[DFT (LDA)] PbSe (I4/mmm) (remark: doubtful: the gap is so narrow that the bands may be inverted): me* = 0.10 m₀ [lab value: PbSe (Fm-3m): electron mass = 0.07 m_e (300 K)]